## BN (F-43m), Mg on B's site, charge 0, spin 1/2, about C3v symmetry, nucleus: N with 3 B at 1.50 to 1.51 Å and 1 Mg at 1.82 Å, 3.02 Å from the atom with the most spin, mean of 3 alike
hybrid DFT (HSE06) results
a_iso(¹⁴N): 0.91 MHz
dipolar hyperfine coupling T of ¹⁴N (A∥ = A_iso + 2T): 1.99 MHz
C_Q(¹⁴N): -3.17 MHz
EFG asymmetry (V_xx − V_yy)/V_zz: 0.04
net spin within the atom's Voronoi cell: 0.031 electrons
atomic s spin population ρ_s (PAW sphere): 0.001 electrons